Task: estimate the r2SCAN+rVV10 result for H-adsorbed Cu(111) (θ = 6.1 H/nm², initially adsorbate-free surface) (0.66 nm² surface cell).
Answer: mean net atomic charge (Bader) before modification, surface Cu that gains 1 added H neighbours -0.03 e, mean net atomic charge (Bader) after modification, surface Cu with 1 added H neighbours 0.08 e, initial mean bond distance to back-bonded Cu neighbours, intact bonds, for surface Cu that takes up 1 added H 2.513 angstrom and ⟨d(Cu–Cu)⟩ of the intact back bonds after modification for surface Cu bonded to 1 of the added H atoms 2.519 angstrom

Task: estimate the r2SCAN on r2SCAN+rVV10 geometries result for a surface O atom (bonded to 3 Zr; 2.8 Å below the surface's top heavy atom; one of 3 alike) of hydroxylated monoclinic ZrO2(-111) surface (4.5 bridging OH/nm²).
Answer: Bader atomic charge q(O) in the electronic ground state -1.30 e and Bader charge on O in the core-hole state, including the charge of the hole -0.81 e

Q: What does PBEsol ΔSCF on r2SCAN+rVV10 geometries give for a C atom (in C2H6N; bonded to 3 H and N; 1.7 Å above the adsorbate-free surface's top heavy atom) of reacted Sn(NMe2)4 (split into C6H18N3Sn (on Si) and C2H6N (on Si)) on unpassivated silicon (100) in the p(2×2) tilted-dimer structure (surface concentration Γ = 0.85 nm⁻²) (remark: not checked against measurements; other products may be lower)?
A: The C 1s binding energy shift with respect to C bound to 3 H and one N in gas-phase TDMASn is -0.48 eV.

Q: What does LAK + Landauer transport give for B impurity at the fcc Ir Σ9 (221)[1-10] symmetric tilt GB (interstitial occupancy, solute areal density of 2.25×10¹⁴ cm⁻²) (remark: the same calculation in r2SCAN missed its lab check on pure metals' clean boundaries; may not be converged)?
A: The additional specific resistance due to the solute is 0.037 fΩ m², the specific resistance is 0.711 fΩ m², the mean electron reflectance is 57.8 % and the specific Landauer conductance (per unit area) is 0.8128 ×10¹⁵ S/m².

Q: What does r2SCAN+rVV10 give for zincblende AlN with 4.17% Dy cation substitution (no applied stress, one SQS realization with cell contents Al46Dy2N48)?
A: The volume per cation site is 21.33 Å3.

Task: estimate the PBEsol on HSE06 geometries result for the model's 4 O atoms bonded to two Zn, one Ga and one In in the amorphous In3GaZn2O8 in a stack of amorphous Al2O3 film on amorphous In3GaZn2O8 (remark: atoms' shifts narrowly missed their lab check; one small model of the interface).
Answer: mean initial-state O 1s core-level shift (CLS), referenced to the average BE inside the a-In3GaZn2O8 0.41 eV, initial-state O 1s XPS shift (minimum, referenced to the average peak position inside the amorphous In3GaZn2O8 film) -0.01 eV and maximum initial-state O 1s XPS chemical shift, measured from the mean peak position inside the amorphous In3GaZn2O8 0.66 eV

Q: What does LAK on r2SCAN geometries give for an In atom (bonded to 5 O; 3.25 Å from the defect) at an O vacancy holding two H (charge +2; as one H on metal and a hydroxyl; the missing O was bonded to 1 In, 1 Ga and 1 Zn; nearest metals Zn at 1.7 Å, Ga at 2.0 Å, In at 2.8 Å, Zn at 3.3 Å and Zn at 3.3 Å) in amorphous In-Ga-Zn-O (In:Ga:Zn = 5:1:6) (remark: such values missed their lab check, which had only other elements; a learned potential made the glass)?
A: The C_Q(¹¹⁵In) is 218 MHz.

Task: estimate the rev-vdW-DF2 result for an ordered monolayer of the carboxylic acid C3H6O2 (R-COOH → RCOO* + ½ H2, R = ethyl) on Mo(110) (clean surface) (1-molecule cell, 3.58 molecules/nm²) (remark: not checked against measurements).
Answer: bare-substrate work function 4.84 eV

Task: estimate the rev-vdW-DF2 result for Ru(acac)(CO) adsorbed on Ru/Si-terminated CsCl-type RuSi(110) (acac: acetylacetonate).
Answer: total net Bader charge summed over the adsorbate atoms -0.70 e, ΔΦ (after minus before adsorption) at one adsorbate per 1.7 nm² -0.43 eV and harmonic ν_max of the adsorbate 3049 cm⁻¹

Q: What does ωB97M(2)//PBE0-D3(BJ) give for the gas-phase reaction Li(dmap) → Li + dmap (dmap: 1-dimethylamino-2-propoxo) (remark: not checked against measurements)?
A: The bond dissociation enthalpy (BDE) at 298 K is 415.4 kJ/mol.

Q: What does ωB97X-D3(BJ) give for the transition state of the gas-phase protolysis CoCp2 + HCOOH → Co(HCOO)Cp + CpH (reaction path with spin multiplicity 2)?
A: The magnitude of the imaginary vibrational frequency is 1523 cm⁻¹, the Hirshfeld partial charge summed over the first reactant's atoms is 0.07 e and the net unpaired spin population on the atoms from the first reactant is 0.98.

Task: estimate the r2SCAN+rVV10 result for the 6-cation-layer rutile (P42/mnm) TiO2(101) slab in vacuum (bare slab subjected to a biaxial strain of -2%) (remark: the same calculation in HSE06 missed its lab check; the k-mesh can miss a band edge).
Answer: ionization energy from the bulk VBM averaged over both surfaces 6.96 eV

Task: estimate the a collision-limit estimate on r2SCAN-D4//PBE0-D3(BJ) result for the gas-phase reaction SbCl2(NEt2) → SbCl2 + NEt2 (remark: not checked against measurements).
Answer: log10 of an upper bound on the high-pressure rate constant in s⁻¹ at 200 °C -3.9, log10 of an upper bound on the high-pressure rate constant in s⁻¹ at 300 °C 0.2 and log10 of an upper bound on the high-pressure rate constant in s⁻¹ at 400 °C 3.0

Q: What does PBE0-D3(BJ)/SMD//B3LYP-D4 with 12 explicit outer waters give for the aqueous equilibrium [Au(NH3)2(H2O)2]³⁺ + NH3 ⇌ [Au(NH3)3(H2O)]³⁺ + H2O (remark: the same calculation in ωB97M-V/SMD missed its lab check; the method's mean absolute error on like measurements is 2.2 log units; a structure keeps a stray imaginary mode)?
A: The log₁₀ K_bind (25 °C) is 13.2.

Task: estimate the ωB97M-V/C-PCM//B3LYP-D4 result for the aqueous Si-Si cleavage reaction between HF and the SiH2F-SiH3 cluster model of silicon (3 added explicit waters, c(etchant) = 1 mol/L, along the associative path) (remark: this method missed its lab check).
Answer: reactant-complex free energy at 25 °C, referenced to the free reactants 25.3 kJ/mol, G(TS1) − G(separated reactants) for Si–F formation at 25 °C 37.2 kJ/mol, free energy ΔG of the reaction intermediate referenced to infinitely separated reactants (adduct, 25 °C) 43.6 kJ/mol, Gibbs free energy of TS2 (Si–Si cleavage and H transfer) relative to the separated reactants at 25 °C 97.2 kJ/mol and G_rel of the product complex (25 °C, reference: infinitely separated reactants) -98.6 kJ/mol

Task: estimate the r2SCAN with HSE06 band edges result for a silicon interstitial defect in α-AlF3 (space group R-3c) (remark: a lower state may be missing; the host's gap may be too narrow).
Answer: (0/-) acceptor level above the valence band 8.63 eV, (0/-) acceptor level below the conduction band 1.89 eV, (-/2-) double acceptor level above the valence band 9.55 eV and (-/2-) double acceptor level below the conduction band 0.97 eV